Computed values

Na2CrAs2 (I-42d); DFT-r2SCAN; highest magnetic moment on any atom 2.60 Bohr magnetons; volume magnetization μ_0M 0.20 T; magnitude of the spin polarisation P at the Fermi energy 100 %; lowest energy among non-FM spin configurations, referenced to FM 119 meV per magnetic atom
LiCr3O8 (Pnnm); r2SCAN+U; highest magnetic moment on any atom 2.36 Bohr magnetons; volume magnetization μ_0M 0.00 T; lowest energy among non-FM spin configurations, referenced to FM -11.6 meV per magnetic atom
LiFe(AsO4)(OH) (P-1); r2SCAN+U; highest magnetic moment on any atom 4.06 Bohr magnetons; volume magnetization μ_0M 0.00 T; lowest energy among non-FM spin configurations, referenced to FM -46 meV per magnetic atom
Fe2Co2N (P4/mmm); DFT-r2SCAN; highest magnetic moment on any atom 2.60 Bohr magnetons; volume magnetization μ_0M 1.95 T; magnitude of the spin polarisation P at the Fermi energy 66 %; lowest energy among non-FM spin configurations, referenced to FM 103 meV per magnetic atom
Fe2O(PO4)F (Cc); DFT-PBE; highest magnetic moment on any atom 3.32 Bohr magnetons; volume magnetization μ_0M 0.00 T; lowest energy among non-FM spin configurations, referenced to FM -406 meV per magnetic atom
Ir2FeAl (Fm-3m); DFT-r2SCAN; highest magnetic moment on any atom 3.42 Bohr magnetons; volume magnetization μ_0M 0.98 T; magnitude of the spin polarisation P at the Fermi energy 72 %; lowest energy among non-FM spin configurations, referenced to FM 30 meV per magnetic atom
KEuNb2O6 (Imm2); DFT-r2SCAN (remark: the magnetic order is undecided); highest magnetic moment on any atom 6.75 Bohr magnetons; volume magnetization μ_0M 0.61 T; magnitude of the spin polarisation P at the Fermi energy 15 %; lowest energy among non-FM spin configurations, referenced to FM 1 meV per magnetic atom
chlorothionite (K2Cu(SO4)Cl2); DFT-r2SCAN; highest magnetic moment on any atom 0.62 Bohr magnetons; volume magnetization μ_0M 0.00 T; lowest energy among non-FM spin configurations, referenced to FM -1 meV per magnetic atom
ThCo2Be2 (I4/mmm); DFT-r2SCAN; highest magnetic moment on any atom 0.65 Bohr magnetons; volume magnetization μ_0M 0.00 T; magnitude of the spin polarisation P at the Fermi energy 0.0 %; lowest energy among non-FM spin configurations, referenced to FM -7 meV per magnetic atom
CaFeB (P4/nmm); r2SCAN+rVV10 (remark: the magnetic order is undecided); highest magnetic moment on any atom 1.15 Bohr magnetons; volume magnetization μ_0M 0.23 T; magnitude of the spin polarisation P at the Fermi energy 79 %; lowest energy among non-FM spin configurations, referenced to FM 4 meV per magnetic atom
Be2U2TiN5 (C2/m); DFT-r2SCAN; highest magnetic moment on any atom 1.74 Bohr magnetons; volume magnetization μ_0M 0.48 T; magnitude of the spin polarisation P at the Fermi energy 77 %; lowest energy among non-FM spin configurations, referenced to FM 5 meV per magnetic atom
Cs2MnF5 (P4/mmm); r2SCAN+U+rVV10; highest magnetic moment on any atom 3.28 Bohr magnetons; volume magnetization μ_0M 0.00 T; lowest energy among non-FM spin configurations, referenced to FM -39 meV per magnetic atom
Na2CuFe2O6 (C2); DFT-r2SCAN; highest magnetic moment on any atom 3.77 Bohr magnetons; volume magnetization μ_0M 0.00 T; lowest energy among non-FM spin configurations, referenced to FM -42 meV per magnetic atom
Fe3Ir3Ga2 (P-4m2); DFT-r2SCAN; highest magnetic moment on any atom 3.18 Bohr magnetons; volume magnetization μ_0M 1.07 T; magnitude of the spin polarisation P at the Fermi energy 50 %; lowest energy among non-FM spin configurations, referenced to FM 82 meV per magnetic atom
Cd2CrO4 (Fd-3m); DFT-PBE; highest magnetic moment on any atom 0.75 Bohr magnetons; volume magnetization μ_0M 0.00 T; lowest energy among non-FM spin configurations, referenced to FM -14 meV per magnetic atom
Na2SrNiF6 (P21/c); DFT-r2SCAN (remark: the magnetic order is undecided); highest magnetic moment on any atom 1.72 Bohr magnetons; volume magnetization μ_0M 0.17 T; lowest energy among non-FM spin configurations, referenced to FM 0.0 meV per magnetic atom